Computed values

gaseous GeMe3(OPh), name: trimethyl(phenoxy)germane / ωB97M-V//ωB97X-D3(BJ) (remark: not checked against measurements) / vertical ionization energy: 8.23 eV / adiabatic ionization energy: 7.50 eV
free-standing rutile (P42/mnm) SnO₂(100) slab with 6 cation layers, 2×1 surface unit cell, area 30 Å², HCl adsorbed on both sides, 2 on each / r²SCAN+rVV10 (remark: not checked against measurements) / surface stress along the cell's 6.40 Å edge (positive if tensile): -3.39 N/m / surface stress perpendicular to the cell's 6.40 Å edge (positive if tensile): -0.54 N/m / magnitude of the shear surface stress along the cell's 6.40 Å edge: 0.00 N/m
hydroxylated (-111) surface of monoclinic HfO₂, bearing 2.3 terminal and 2.3 bridging OH groups per square nanometre, reaction (O)2Hf(C5H5)(NMe2)* + H2O → (O)2Hf(C5H5)(OH)* + HNMe2 (co-reactant's ligand exchange; following O-H* + HfCp(NMe2)3 → O-Hf(C5H5)(NMe2)2* + HNMe2 and then O-H* + O-Hf(C5H5)(NMe2)2* → (O)2Hf(C5H5)(NMe2)* + HNMe2; the grafted Hf is bonded to three O of the surface), periodic surface cell, 1.31 nm² / r²SCAN+rVV10 / Hf-N distance at the transition state (a bond that the reaction breaks, longer of two): 3.13 Å / lower bound on the transition state's imaginary frequency: 48 cm-1
cleavage of the Si–N bond by HF in water for the Si(NH₂)₃-NHBH₂ cluster model of SiBN, associative attack at 1 molar etchant, with 3 more water molecules included explicitly / ωB97M-V/SMD//B3LYP-D4 (remark: this method missed its lab check; probably overstates the barrier, as another protonated group would leave first; ωB97M-V's Si-N barriers are far below those from measured etch rates) / Gibbs energy barrier at 25 °C (largest rise from the reactants or any minimum reached first, even off the path): 94.4 kJ/mol / log10 of the Eyring rate per bond in s⁻¹ (25 °C, 1 mol/L of etchant): -3.7 / log10 of the second-order Eyring rate constant per bond in L mol⁻¹ s⁻¹ (25 °C, dilute limit): 6.5
initially bare Pt(111), after adsorbing 15.0 O per nm², 0.80 nm² cell / r²SCAN+rVV10 (remark: a rebuilt layer, which a real surface needn't reach; from a provisional projection; r2SCAN+rVV10's magnetism here may be an artefact) / mean ICOHP of the intact back bonds to Pt before the modification (lifted surface Pt bonded to 4 O of the added atoms): -1.17 eV / mean ICOHP of the intact back bonds to Pt after the modification (lifted surface Pt bonded to 4 O of the added atoms): -0.24 eV
Ta in Im-3m, O migration by the interstitial mechanism, under 1 bar each of H2O and H2, as if the solution stayed dilute and no compound formed / r²SCAN+rVV10 + harmonic transition-state theory on rescaled r²SCAN geometries and vibrations (remark: the same calculation in r2SCAN missed its lab check on diffusivities; beyond the dilute limit, so only a formal value) / log10 of the permeability in atoms/(m s) (100 °C): 32.6 / log10 of the permeability in atoms/(m s) (400 °C): 27.1 / log10 of the permeability in atoms/(m s) (800 °C): 24.8
low quartz (SiO₂), defect pair of a C atom occupying an O lattice site and a F interstitial (C(O)–Fᵢ), charge -1, C1 symmetry, local vibrational mode: the only one, shared by the defect's F and C, in a phonon gap / r2SCAN meta-GGA (remark: its lab check passed, but had no case like this) / isotope shift of the harmonic wavenumber (¹³C in place of ¹²C at the defect's C): -21.9 cm-1
Ir in Fm-3m, #225, Ru solute–vacancy exchange jump into a neighboring Ir site, jump vector (0, 0.5, 0.5) in fractional coordinates, jump length 2.72 Å / RPBE + a wind-force scattering model (remark: the same calculation in r2SCAN missed its lab check; not relaxed in its magnetic state; its sign is often wrong in transition metals) / electron-wind coefficient K, the wind's effective charge times the resistivity (negative if pushed along the electron flow) (current along the jump): 46 μΩ cm